According to r²SCAN+rVV10, tricarbonyl(trimethylenemethane)ruthenium adsorbed on a full inhibitor layer of (dimethylamino)trimethylsilane (bound by SiMe3(NMe2) → SiC5H14N* + ½ H2; 1.9 per nm²), less one molecule per cell, on clean Ru(0001) (1.57 nm² of surface per supercell) (remark: not checked against measurements) has an E_ads of the molecule (negative = bound) of -3.90 eV.
According to PBE0-D3(BJ)//ωB97X-D3(BJ), the gas-phase dissociative ionization e⁻ + GeMeI3 → GeMeI2⁺ + I + 2 e⁻ (remark: not checked against measurements) has a 0 K thermochemical limit for the reaction of 9.82 eV.
At the harmonic transition-state theory on optB88-vdW//rev-vdW-DF2 level, the AlI3 + NiCl2 → AlClI3 + NiCl reaction with all species adsorbed on Al/Ni-terminated NiAl(110) (remark: the same calculation in rev-vdW-DF2 missed its lab check on barriers; an adsorbate has partly split; close to its periodic image, so may depend on the cell's size; only an estimate, as no saddle converged; further bonds break past the saddle) shows a lg(k_rev/s⁻¹) at 300 °C, site-normalised, unit coverages of 6.7.
At the r²SCAN ΔSCF on r²SCAN+rVV10 geometries level, an F atom (bonded to Zn of the surface) of intact adsorbed ClF3 on bare, unpassivated amorphous InGaZnO4 (0.86 nm⁻² coverage) (remark: not checked against measurements; one small patch, and a learned potential made the glass; partly dissociated, with a bond stretched by over 18%; at best metastable, as a reacted form is lower) shows a F 1s core-level shift relative to F bonded to Cl in gas-phase ClF3 (heavy-atom neighbor at 1.71 Å) of -2.60 eV, an initial-state part of the F 1s shift (relative to F bonded to Cl in gaseous ClF3, 1.71 Å from its heavy neighbour) of -0.72 eV and a final-state (screening) part of the F 1s shift (relative to F bonded to Cl in gaseous ClF3, 1.71 Å from its heavy neighbour) of -1.88 eV.
According to HSE06 hybrid DFT, W on Hf's site in monoclinic HfO2 (P21/c) (charge +1, spin 1/2, about C1 symmetry, nucleus: W with 7 O at 1.91 to 2.21 Å, part of the defect and with the most spin) (remark: transition-metal guests' couplings missed their lab check; much of the isotropic part may be the PAW potential's error; the PAW potential made test molecules' isotropic parts too large; the orbital term is left out, and may be large; the isotropic part lacks core polarization; in a test radical the isotropic part was over 25% off the all-electron value) has a ¹⁸³W isotropic hyperfine coupling constant of -175 MHz.
At the rev-vdW-DF2//r²SCAN+rVV10 level, the reaction Hf* + F* + HCl(g) → HfCl* + HF(g) at a top Hf atom (originally bonded to 6 F) on amorphous form of HfF4 (periodic surface cell, 1.39 nm² in area) (remark: not checked against measurements; one site of one small amorphous model) shows a reaction energy ΔE for taking up the ligand of 0.21 eV.
According to r²SCAN+rVV10, a free-standing (100) film of 6 cation layers cut from monoclinic (P21/c) Hf0.5Zr0.5O2 (Hf and Zr in alternate planes, at -3% biaxial strain, bare) (remark: not checked against measurements) has a surface energy σ (mean of both faces, relative to the equally strained crystal) of 2.17 J m-2, a total energy minus that of the strain-free bulk P21/c structure of 658.8 meV per cation, a ΔE_bulk of the parent crystal at the same strain vs. the strain-free m-phase (P21/c) of 75.0 meV per cation and a magnitude of the vacuum-level offset between the two faces of 0.00 eV.
At the rev-vdW-DF2 level, acetone adsorbed on Mo(110), with half a layer of O in threefold hollows (2×1) (molecular adsorbate, areal density 0.89 nm⁻²) shows a minimum O-Mo distance between adsorbate O and surface Mo of 2.18 angstrom.
At the r²SCAN ΔSCF level, a substitutional phosphorus impurity at the silicon site neighboring the hydrogen interstitial (P_Si–H_i) in α-quartz SiO2 (charge 0, atom: O with 1 P at 1.63 Å and 1 Si at 1.64 Å, 1.6 Å from the defect) (remark: such values missed their lab check) shows an O 1s binding energy shift with respect to the pristine bulk of 0.00 eV, an O 1s BE shift due to initial-state effects, relative to the perfect lattice of 0.35 eV and a final-state relaxation contribution to the O 1s BE shift from the perfect-lattice value of -0.35 eV.
According to RPBE//rev-vdW-DF2, adsorbed CHOH on the Si-terminated (011) facet of IrSi (axes chosen so that b < a < c) (remark: the same calculation in rev-vdW-DF2 missed its lab check) has an E_form (ref. CH4(g), H2O(g), H2(g)) of 2.00 eV.
At the r²SCAN with semicore states level, an O atom (bonded to 1 In, 1 Ga and 1 Zn at 1.80 to 2.17 Å) in amorphous In-Ga-Zn oxide (In:Ga:Zn = 3:1:1) (defect-free, quenched sample 4) (remark: such values missed their lab check; a learned potential made the glass) shows a C_Q(¹⁷O) of 4.78 MHz.
According to r²SCAN + harmonic transition-state theory, an As dangling bond (backed by two Ga and one As) near the interface of Al2O3 on As-terminated GaAs(001) (1.6 Å into the GaAs from interface 2, the lower As-terminated (001) face of GaAs against Al2O3, total charge 0, reaction: As-H → bare As + H in a nearby bond) (remark: one path at one site in one model; a route with other bond changes is lower; the bonds that change differ from those named; only H's modes are counted; no tunnelling; not checked against measurements) has a hydrogen/deuterium rate ratio of the forward reaction at 125 °C of 2.4, a hydrogen/deuterium rate ratio of the forward reaction at 400 °C of 1.8, a reverse H/D kinetic isotope effect at 125 °C of 2.5 and a reverse H/D kinetic isotope effect at 400 °C of 1.8.
According to r²SCAN+rVV10, a shorted capacitor of wurtzite AlN (0001) between O-ended RuO2(100) electrodes (8 cation planes thick, rutile RuO2 strained to fit the film, single domain, at the interface that the polarization points away from) (remark: not checked against measurements; an electrode reconstructed; an interface reacted) has an areal density of Al(film)–Ru(electrode) contacts of 6.0 per nm², a shortest Al(film)–Ru(electrode) distance of 2.83 angstrom and an average Al–Ru contact length (Al in the film, Ru in the electrode) of 3.11 angstrom.
According to rev-vdW-DF2, P1 Pd6 (P21/c, #14) (remark: not checked against measurements; counts from a falsely ferromagnetic state of an element) has an E_form (from solid Pd and black phosphorus) of -0.30 eV per atom.
According to rev-vdW-DF2 with HSE06 band edges, a substitutional carbon atom (CTe) in trigonal Te (using elemental reference phases for the atomic chemical potentials) (remark: an unsure finite-size correction; not checked against measurements) has a formation energy with the Fermi level at midgap of 4.18 eV and a most stable charge state with the Fermi level at midgap of -1 e.
According to HSE06 hybrid DFT, Hg1 S2 Ta1 (R-3m, #166) (r2SCAN lattice parameters and atomic positions) (remark: without dispersion, so weakly bound layers or chains may lie too far apart; the lattice has imaginary phonons at 295 K in one or more functionals) has a ballistic conductance per unit area across the (0001) plane of 0.129 ×10¹⁵ S/m², a ballistic conductance per unit area across the (10-10) plane of 0.459 ×10¹⁵ S/m², a ballistic conductance per unit area across the (11-20) plane of 0.453 ×10¹⁵ S/m² and a ballistic conductance per unit area across the (10-11) plane of 0.456 ×10¹⁵ S/m².
According to RPBE//rev-vdW-DF2, the reaction Co(acac)* + O* → Co* + CH3C(O)2CHC(CH3)O* on Co(0001) (acac: acetylacetonate) (remark: this method puts whole depositions too far uphill) has a reaction energy relative to isolated adsorbed species, without coadsorbate interactions of 0.85 eV.
At the r2SCAN meta-GGA level, a substitutional boron impurity at the titanium site (BTi) in rhombohedral BaTiO3 (R3m, #160) (remark: this charge state isn't settled) shows a shortest B–O bond length, q = +3 of 1.44 angstrom, a displacement of B from the lattice site in charge state +3 of 0.83 angstrom, a shortest B–O bond length, q = +2 of 1.44 angstrom, a displacement of B from the lattice site in charge state +2 of 0.75 angstrom, a shortest B–O bond length, q = -1 of 1.39 angstrom and a displacement of B from the lattice site in charge state -1 of 1.00 angstrom.
According to r²SCAN ΔSCF on r²SCAN+rVV10 geometries, a surface Ta atom (bonded to H and 10 Ta, and to O of the adsorbate; level with the adsorbate-free surface's top heavy atom) beside reacted H2O (split into OH (on Ta) and H (on Ta)) on bare Ta(110) (coverage 0.81 per nm²) (remark: other products may be lower) has a binding energy of the Ta 4f7/2 photoemission line (zero at the Fermi level, calibrated using one measured line) of 22.24 eV, a tantalum 4f7/2 core-electron binding energy shift (ΔCEBE) from the same level in the substrate of 0.67 eV, an initial-state part of BE(Ta 4f7/2) − BE(substrate Ta 4f7/2) of 0.75 eV and a final-state relaxation term in BE(Ta 4f7/2) − BE(substrate Ta 4f7/2) of -0.08 eV.
At the HSE06 on r²SCAN+rVV10 geometries level, a 5-layer stack of WSe2 in AbA BcB CaC AbA CaC stacking (stacking listed bottom to top, anions in uppercase) (remark: not checked against measurements) shows a calculated band-gap energy of 1.62 eV.
At the HSE06-D3//r²SCAN+rVV10 level, CH4 adsorbed at the bare (0001) face of β-Si3N4 (molecular adsorbate, areal density 0.67 nm⁻²) (remark: not checked against measurements; the surface is metastable, as it has a lower form; at best metastable, as a reacted form is lower in r2SCAN+rVV10) shows an E_ad (negative values indicate attraction to the surface) of -0.45 eV.
According to B3LYP-D4/C-PCM, the fourth transition state in the aqueous cleavage of the Si-O bond of Si(OH)3-OSn(OH)3 (a cluster model of a silicate of Sn) by water (helped by H3PO4) (3 further explicit waters, etchant at 1 mol/L, associative path; at this point: Si-O breaks) has a distance between the central Si and the leaving O of 2.230 angstrom and an absolute value of the imaginary frequency of 131 cm⁻¹.
At the r2SCAN meta-GGA level, Hf0.75Zr0.25O2 in the polar orthorhombic phase (space group Pca2_1, No. 29) with uncompensated V_O on 6.25% of O sites (unstressed, disorder represented by a single Hf24Zr8O60 quasirandom cell) (remark: not checked against measurements) shows a mean strain-clamped static permittivity, electronic plus ionic of 23.5, a direction-averaged optical permittivity of 5.78, a clamped static relative permittivity along a (long axis) of 20.6, a κ along b (static, fixed strain) of 25.5 and a κ along the polar axis c (static, fixed strain) of 24.5.
At the ωB97X-D3(BJ) level, gaseous GaMe3(OH2)⁺ (doublet, cation of: aquatrimethylgallium) shows a ZPE of 3.548 eV.
According to PW6B95-D3(BJ)//ωB97X-D3(BJ), the product complex of the gas-phase reaction Hf(CH3O)3Cp + Si(OH)(CH3)(OSiH3)2 → Hf(OSi(CH3)(OSiH3)2)(CH3O)2Cp + CH3OH (singlet; second reactant: a molecular model of a silanol beside a methyl; surface modeled: a low-k organosilicate) (remark: not checked against measurements) has a H − H(separated reactants) at 298 K of -87.8 kJ mol⁻¹.
At the LAK on r²SCAN geometries level, an O atom (bonded to 2 In and 2 Ga; 2.72 Å from the defect) at an O vacancy holding two H (charge 0; as two H on metals; the missing O was bonded to 1 In and 2 Ga; nearest metals Ga at 1.9 Å, Ga at 2.0 Å, In at 2.2 Å, In at 3.2 Å and Ga at 3.2 Å) in indium gallium oxide (amorphous, 1 In per 1 Ga) (remark: such values missed their lab check; a learned potential made the glass) shows a C_Q(¹⁷O) of -1.67 MHz.
At the ωB97M-V//ωB97X-D3(BJ) level, the gas-phase dissociative ionization e⁻ + GeH3Ph → GeH2Ph⁺ + H + 2 e⁻ (remark: not checked against measurements) shows a 0 K thermochemical limit for the reaction of 10.26 eV.
According to transition-state theory on r²SCAN+rVV10, the reaction Si-C + H2 → Si-H + H-C of one molecule with one Si-C bond in hydrogen-free silicon oxycarbide glass with 9 atomic percent carbon (simulated as Si42C10O64) (at a 1.89 Å scissile bond chosen as representative, where the attacked silicon has 3 O and 1 C ligands and the leaving carbon binds 4 Si, its other bonds at 107°, 114° and 117° to this one) (remark: not checked against measurements; the glass is a bond-switching model; other bonds change too; no tunnelling or back reaction) has a log10 of the pre-exponential factor in s⁻¹ at 900 °C, including the zero-point contribution of 8.8.
According to r2SCAN meta-GGA, an O atom (bonded to 3 Ga at 1.87 to 1.94 Å) in amorphous-phase Ga2O3 (quenched structure 2, no defects) (remark: such values missed their lab check; a learned potential made the glass) has a C_Q(¹⁷O) of 5.96 MHz and an asymmetry parameter η of the electric field gradient tensor of 0.20.
According to ωB97M-V//ωB97X-D3(BJ), the gas-phase dissociative ionization e⁻ + SnMe2(OH) → SnMe(OH)⁺ + CH3 + 2 e⁻ (remark: not checked against measurements) has a 0 K thermochemical limit for the reaction of 9.50 eV.
According to unimolecular rate theory on ωB97M-V//PBE0-D3(BJ), gaseous Co(acac)2 (10 Pa in 100 Pa of N2, acac: acetylacetonate) (remark: this method missed its lab check on main-group rates) has a common logarithm of the upper bound to the total one-step unimolecular thermal decomposition rate in s⁻¹ at 100 °C of -20.8, a common logarithm of the upper bound to the total one-step unimolecular thermal decomposition rate in s⁻¹ at 200 °C of -13.3, a common logarithm of the upper bound to the total one-step unimolecular thermal decomposition rate in s⁻¹ at 300 °C of -8.4, a common logarithm of the upper bound to the total one-step unimolecular thermal decomposition rate in s⁻¹ at 400 °C of -4.9 and a conservative (lower-bound) decomposition temperature, total one-step unimolecular rate of 0.01 s⁻¹ of 515 °C.
At the B2GP-PLYP-D3(BJ)//ωB97X-D3(BJ) level, gaseous RuOBr3 (name: tribromooxoruthenium) (remark: not checked against measurements; spin-contaminated) shows a VDE (anion) of 3.79 eV.